Simulation summary

[r²SCAN] Si (elemental silicon) (Fd-3m), Re dopant on the Si lattice site at the Shockley partial with 30° between its line and Burgers vector, Burgers vector 1/6⟨112⟩, line along ⟨110⟩, glide plane (111), core structure: glide set, with its core atoms paired along the line, one defect per 15.4 Å of line: nearest-neighbour distance of Re in the bulk, charge state -1 = 2.34 angstrom, Löwdin partial charge of Re in the bulk for the -1 charge state = 0.06 e